PBEsol (partly with r²SCAN force constants) + T-matrix and Boltzmann transport predicts that Ti incorporated on the B sublattice in boron nitride (space group F-43m, no. 216) (charge +1, no free-carrier scattering, 1e20 defects/cm³) (remark: the same calculation in r2SCAN missed its lab check on dopants that give free carriers; the defect's scattering is probably a little low; from a small supercell, whose images affect the defect strongly) has a mean phonon-defect scattering rate (3 THz) of 1.2 ns⁻¹, a mean phonon-defect scattering rate (4 THz) of 6.4 ns⁻¹, a mean phonon-defect scattering rate (6 THz) of 450 ns⁻¹, a mean phonon-defect scattering rate (8 THz) of 180 ns⁻¹, a mean phonon-defect scattering rate (12 THz) of 110 ns⁻¹ and a mean phonon-defect scattering rate (16 THz) of 120 ns⁻¹. ωB97M(2)//PBE0-D3(BJ) predicts that the gas-phase reaction SiH3(iBu) → SiH2 + isobutane (remark: the same calculation in ωB97M-V missed its lab check) has an activation enthalpy at 298 K (one step) of 295.6 kJ/mol. HSE06 on r²SCAN geometries predicts that a Ga atom (bonded to 4 O at 1.84 to 1.90 Å) (the lower in coupling of 2 such) in amorphous In-Ga-Zn oxide (In:Ga:Zn = 4:2:3) (defect-free, quenched sample 1) (remark: such values missed their lab check; a learned potential made the glass) has a quadrupole coupling C_Q of ⁷¹Ga of -14.8 MHz. a collision-limit estimate on PBE0-D3(BJ) gives the gas-phase reaction SbMe2(hmds) → SbMe2 + hmds (hmds: bis(trimethylsilyl)amido) (remark: not checked against measurements) a log10 of an upper bound on the high-pressure rate constant in s⁻¹ (200 °C) of -9.6, a log10 of an upper bound on the high-pressure rate constant in s⁻¹ (300 °C) of -4.3 and a log10 of an upper bound on the high-pressure rate constant in s⁻¹ (400 °C) of -0.6. ωB97M-V without VV10//ωB97X-D3(BJ) predicts that gaseous TeH(SH) (name: hydrido(sulfanyl)tellurium) (remark: not checked against measurements) has a mean static electronic polarizability of 9.49 Å³. HSE06-D3(BJ)//r²SCAN+rVV10 gives the reaction In* + 3 F* + Al(CH3)3(g) → In vacancy + InF2(CH3)(g) + AlF(CH3)2(g) at a top In atom (originally bonded to 3 O and 3 F) on fluorinated bixbyite In₂O₃(111), F areal density 3.4 × 10¹⁴ cm⁻² (1.78 nm² cell) (remark: r2SCAN+rVV10 missed its lab check on which materials etch) an overall reaction energy per atom removed of 4.42 eV. rev-vdW-DF2 gives AlH(CH₃)Br* ⟶ AlH(CH₃)* + Br* at the Al-terminated (110) facet of γ-phase TiAl (remark: this method missed its lab check) an activation barrier from the adsorbed reactant of 0.15 eV and an energy of the transition state relative to the gas-phase reactant of -1.68 eV. ωB97X-D3(BJ) gives the precursor complex for gas-phase formation of WH(O)(BH₂O)Cl₂ by addition of WO₂Cl₂ and BH₃ (singlet) a B-H distance (bond that the reaction breaks) of 1.21 Å, a B-H Mayer bond order (bond that the reaction breaks) of 0.96, a W-H distance (bond that the reaction forms) of 3.31 Å, a W-H Mayer bond order (bond that the reaction forms) of 0.00, a B-O distance (bond that the reaction forms) of 1.69 Å and a B-O Mayer bond order (bond that the reaction forms) of 0.45. transition-state theory on HSE06-D3(BJ)//r²SCAN+rVV10 gives the reaction [C2H3O2]* + HfCl4 → Cl* + [C2H3O2]HfCl3 at a full inhibitor layer of acetic acid (bound by AcOH + OH* → C2H3O2* + H2O; 0.7 per nm²) on methylated amorphous SiO2 (a model of SiOCH), with 2.8 Si-CH3 and 1.4 OH per nm² (1.45 nm² cell, gas at 10 Pa) (remark: not checked against measurements; one patch of a glass that a learned potential made; the slab may have a lower form; with estimated vibrations) a log10 of the net rate per site in s⁻¹, ignoring competing reactions (150 °C) of -5.0, a log10 of the net rate per site in s⁻¹, ignoring competing reactions (250 °C) of -3.8 and a log10 of the net rate per site in s⁻¹, ignoring competing reactions (350 °C) of -3.4. HSE06-D3(BJ)//r²SCAN+rVV10 predicts that the ligand transfer F* + Zn(C2H5)2 → C2H5* + ZnF(C2H5), which hands C2H5 to a top Hf atom (originally bonded to 5 F and 3 O) on fluorine-terminated m-HfO₂(-111) with a F surface density of 18.3 nm⁻² (1.31 nm² cell) (remark: not checked against measurements; the starting site has a lower form; the surface is metastable, as it has a lower form) has an adsorption energy before reaction (negative if bound) of -0.65 eV, a reaction energy (from the separated reactants to the separated products) of 0.95 eV, a reaction energy (from the separated reactants to the adsorbed products, before desorption) of -0.72 eV and a desorption energy of the gaseous product of 1.67 eV. DFT-LDA gives Ti-site co-substituted SrTiO₃ perovskite (1 Al + 1 Ta, 8-f.u. cell) (lowest arrangement found, stress-free, space group Pm, pseudocubic axes a ≤ b ≤ c, single domain at 0 K and fixed strain) (remark: the same calculation in r2SCAN+rVV10 missed its lab check; the cell is polar, so this may be a frozen ferroelectric's response; omits the quantum motion that keeps real SrTiO3 non-polar) a permittivity between fields of ±1 MV/cm (along c) of 126, a polarization induced by 1 MV/cm (along c) of 11.03 μC/cm² and an energy density stored at 1 MV/cm (along c) of 4.61 J/cm³. ωB97M-V/SMD//B3LYP-D4 gives the second transition state in the aqueous cleavage of the Sn-O bond of Sn(CH3)(OH)2-OSn(OH)2CH3 (a cluster model of a tin-oxo resist) by oxalic acid (3 further explicit waters, etchant at 1 mol/L, a path on which the metal first binds the new group; at this point: Sn-O forms) a Sn-O Wiberg bond order (bond to the leaving group) of 0.73, an intrinsic atomic orbital charge on the central Sn of 1.84 e, an intrinsic atomic orbital charge on the leaving O of -1.02 e and a Sn-O Wiberg bond order (forming bond) of 0.04. ωB97M-V//ωB97X-D3(BJ) predicts that the gas-phase dissociation IrMeCl3 → IrMeCl2 + Cl (remark: not checked against measurements) has a bond dissociation energy at 0 K of 2.33 eV. rev-vdW-DF2 gives the reaction Ru(acac)3(g) + 24 H2O(g) → Ru(s) + 15 CO2(g) + 69/2 H2(g) (acac: acetylacetonate) (remark: this method missed its lab check, putting depositions too far uphill) an electronic reaction energy of 12.68 eV, a reaction free energy with each gas at 1 bar (200 °C) of -6.70 eV, a reaction free energy with each gas at 1 bar (300 °C) of -9.42 eV and a reaction free energy with each gas at 1 bar (400 °C) of -12.24 eV. r²SCAN+rVV10 predicts that the reaction [C4H10N]* + MoCl5 → Cl* + [C4H10N]MoCl4 at a full inhibitor layer of butylamine (bound by BuNH2 → C4H10N* + ½ H2; 5.9 per nm²) on clean Mo(110) (1.54 nm² cell) (remark: not checked against measurements; the top may be a constrained point on the way into the layer) has a transition-state energy (relative to the separated reactants) of 0.16 eV. LAK on r²SCAN geometries gives an O atom (bonded to 3 In and 1 Zn; 2.75 Å from the defect) at interstitial H (charge -1; as H on metal; nearest metals Zn at 1.8 Å, Ga at 1.8 Å, In at 2.1 Å, In at 2.7 Å and Zn at 3.1 Å) in amorphous InGaZnO4 (remark: such values missed their lab check; a learned potential made the glass; usually not the lowest form at this charge; the sign means little, as η is near 1) a quadrupole coupling C_Q of ¹⁷O of -1.61 MHz. r²SCAN+rVV10 predicts that a surface W atom (bonded to 10 W, and to Mo of the adsorbate; level with the adsorbate-free surface's top heavy atom; one of 2 alike) beside the adsorbed product of the step MoCl3* → MoCl2* + Cl* (earlier: MoCl5 dissociates at its bond to Cl, then the fragment gives Cl to the face) on bare W(110) (coverage 0.88 per nm²) (remark: one Cl had left the Mo atom beforehand, which the equation doesn't show; the product may have lower forms) has a shortest bond length W-W of 2.67 Å, a longest bond length W-W of 3.24 Å and a bond length W-Mo (to the adsorbate) of 2.48 Å. rev-vdW-DF2 predicts that PH adsorbed on Co/Si-terminated CoSi(100) (remark: some starts fell apart, so it may be short-lived) has a net Bader charge on the adsorbate of -0.59 e, a work function change on adsorption (one adsorbate per 1.17 nm²) of 0.07 eV and a highest harmonic wavenumber of the adsorbate of 1627 cm-1. HSE06 hybrid DFT predicts that V_O near the SiO₂/Si(111) interface (3.8 Å into the amorphous SiO2 from interface 2, at a site bonded to 2 Si) (remark: one site in one model) has a net spin moment (charge state +1) of 1 μB, a shortest distance across the vacancy, Si-Si (charge state +1) of 4.42 Å and a largest Hirshfeld spin of one atom, on Si (charge state +1) of 0.69 μB. PBE0-D3(BJ) gives gaseous S(OH) a dipole moment of 1.66 D, a HOMO energy of -6.82 eV, a theoretical HOMO-LUMO gap of 3.31 eV, a zero-point energy of 35.1 kJ/mol, a standard entropy at 298 K of 240 J/(mol K) and a harmonic wavenumber of the strongest infrared band of 3808 cm-1. LAK on r²SCAN geometries predicts that a Zn atom (bonded to 4 O; 3.45 Å from the defect) at an O vacancy holding one H (charge -1; as H on metal; the missing O was bonded to 1 Ga and 3 Zn; nearest metals Ga at 1.8 Å, Zn at 1.9 Å, Zn at 2.2 Å, Zn at 2.6 Å and Zn at 3.3 Å) in amorphous In-Ga-Zn oxide (In:Ga:Zn = 1:3:6) (remark: such values missed their lab check; a learned potential made the glass; metals trap two of the electrons, and in HSE06 such forms are almost never as stable as charge +1) has a quadrupole coupling C_Q of ⁶⁷Zn of 49.0 MHz. harmonic transition-state theory on optB88-vdW//rev-vdW-DF2 predicts that the reaction SiI2N(CH3)2* → N(CH3)2* + SiI2* on Si-terminated tetragonal MoSi2(112) (remark: the same calculation in rev-vdW-DF2 missed its lab check on barriers) has a log10 of the forward rate constant in s⁻¹ (200 °C) of 11.5, a log10 of the forward rate constant in s⁻¹ (300 °C) of 11.8 and a log10 of the forward rate constant in s⁻¹ (400 °C) of 12.0. r²SCAN on r²SCAN+rVV10 geometries gives an O atom (in HO2; bonded to H and O, and to Zr of the surface) of reacted H2O2 (split into HO2 (on Zr) and H (on O)) on bare (-111) surface of monoclinic ZrO₂ (coverage 0.75 per nm²) (remark: other products may be lower; less sure, as electrons probably drifted into a level that the hole pulls down) a Bader charge of O (with the core hole, counting its charge) of -0.52 e and an adsorbate's gain of Bader electrons with the core hole (which overstates the charge transfer) of 0.40. optB88-vdW//r²SCAN+rVV10 gives the reaction O-[C4H12NSi]* + Hf(NMe2)4 → O-Hf(NMe2)3* + [C4H12NSi]NMe2 (Hf(NMe2)4 = tetrakis(dimethylamido)hafnium) at a full inhibitor layer of bis(dimethylamino)dimethylsilane (bound by SiMe2(NMe2)2 + H* → SiC4H12N* + C2H7N; 1.4 per nm²) on Cu₂O(100) with 5.6×10¹⁴ cm⁻² bridging OH (copper native oxide model) (1.43 nm² cell) (remark: not checked against measurements; other bonds change too) a reaction energy (from the separated reactants to the adsorbed products) of -0.15 eV and a reaction energy (from the separated reactants to the separated products) of -0.51 eV. DFT-LDA predicts that cation-deficient wurtzite Zn₀.₆₇Mg₀.₃₃O with 4.17% of cation sites vacant to compensate La on 8.33% of cation sites (stress-free, one quasi-random Zn26Mg16La4O48 cell, single domain) (remark: not checked against measurements) has an elastic constant C11 of 171 GPa, an elastic constant C12 of 104 GPa, an elastic constant C13 of 98 GPa, an elastic constant C33 of 173 GPa and an elastic constant C44 of 36 GPa. r²SCAN+rVV10 predicts that HF* on rutile TiO₂(110) chlorinated with 2.6 on-top and 2.6 bridging Cl per nm² (coverage 0.87 per nm², intact) (remark: not checked against measurements; depends on the slab's thickness) has an adsorption energy (negative if bound) of -1.00 eV. r²SCAN + T-matrix and Boltzmann transport predicts that Ru on C's site in 4H-SiC (space group P63mc) (4H polytype, quasi-cubic (k) C site, neutral, 1e20 defects/cm³) (remark: this method missed its lab check) has a mean phonon-defect scattering rate from the mass change alone (2 THz) of 0.90 ns⁻¹, a mean phonon-defect scattering rate from the mass change alone (3 THz) of 6.5 ns⁻¹, a mean phonon-defect scattering rate from the mass change alone (4 THz) of 40 ns⁻¹, a mean phonon-defect scattering rate from the mass change alone (6 THz) of 370 ns⁻¹, a mean phonon-defect scattering rate from the mass change alone (8 THz) of 90 ns⁻¹ and a mean phonon-defect scattering rate from the mass change alone (12 THz) of 73 ns⁻¹. PBE0-D3(BJ)/SMD//B3LYP-D4 with no outer waters gives the reaction [Zr(OH)₂(H₂O)₆]²⁺ + NH₃ ⇌ [Zr(NH₃)(OH)₂(H₂O)₅]²⁺ + H₂O in aqueous solution (remark: not checked against measurements, and ωB97M-V/SMD's mean absolute error on binding constants is 8.1 log units) a log10 of the equilibrium constant at 25 °C of 3.5. r²SCAN+rVV10 predicts that a single Ta adatom on bare Si(100), with buckled dimers (p(2×2)) (remark: this method missed its lab check on metal adatoms) has an adsorption energy from the free atom (negative if bound) of -6.796 eV. PBEsol + non-self-consistent spin-orbit coupling on rescaled r²SCAN geometries predicts that a free-standing (111) nanofilm (thickness 0.67 nm) of iridium (space group Fm-3m, no. 225) (3 atomic layers, with 7.8 O atoms/nm² adsorbed in an ordered layer on the top face, 300 K, current along [10-1]) (remark: not checked against measurements; functionals differ widely on its moments) has a ballistic conductance per width (Fermi level shifted by -0.2 eV) of 11.8 G₀/nm, a ballistic conductance per width (Fermi level shifted by -0.1 eV) of 12.0 G₀/nm, a ballistic conductance per width (Fermi level shifted by +0.1 eV) of 11.7 G₀/nm and a ballistic conductance per width (Fermi level shifted by +0.2 eV) of 10.4 G₀/nm. TASK predicts that interstitial H near the interface of SiO2 on 4H-SiC(1-100) (0.9 Å into the amorphous SiO2 from interface 1, bonded to 1 O at charge +1, bonded to 1 O at charge -1) (remark: one site in one model; the H stays a proton, with its electrons on the stack's own atoms; the same calculation in HSE06 missed its lab check) has a transition level above valence band of 4H-SiC (+1/-1) of 1.08 eV. r²SCAN+rVV10 gives the reaction Si2H6(g) → Si2H5* + H* (dissociative adsorption) at the two atoms of one dimer (bare Si and bare Si) on clean Si₀.₅Ge₀.₅(001)-(2×1) surface (2.46 nm² cell) (remark: not checked against measurements; one random arrangement of the alloy) an adsorption energy before reaction (negative if bound) of -0.65 eV and a reaction energy (from the separated reactants to the product) of -2.44 eV.